Simulation summary

| Compound | System | Theory | Result |
|---|---|---|---|
| Co at the symmetric (11-22)[1-100] tilt GB in Ru (hcp) | substituting for Ru, 4.23 solute atoms per nm² | r2SCAN | shortest Co-Ru distance 2.46 Å; Bader charge of the Co solute 0.21 e; expansion normal to the boundary, relative to the clean one -0.07 Å |
| Co on the Ru site at the Σ3 (112)[1-10] symmetric tilt grain boundary of CsCl-type RuAl | 1.15 solute atoms per nm² | r2SCAN | shortest Co-Ru distance 2.47 Å; shortest Co-Al distance 2.55 Å; Bader charge of the Co solute -0.39 e; expansion normal to the boundary, relative to the clean one -0.01 Å |